Calculated properties

Task: estimate the LDA (VWN) result for the fct FePt(110) surface (9.5 Å slab) (remark: doubtful).
Answer: electron spin polarization in an energy window around EF -45.74 %

Q: What does rev-vdW-DF2 give for Ge4SeS3 in R3m?
A: The bulk modulus is 42 GPa.